{"formula": "vanadium tin telluride (V4SnTe8)", "sg": "F-43m, cubic", "xc": "r²SCAN", "remark": "doubtful", "softest optical mode frequency at q = 0 (negative if unstable) [cm^-1]": -455.6}
{"formula": "intermetallic Pt7Ag", "sg": "Fm-3m, cubic", "xc": "BLYP", "remark": "doubtful: it includes the strain energy of another functional's geometry", "enthalpy of formation [eV/atom]": 0.07}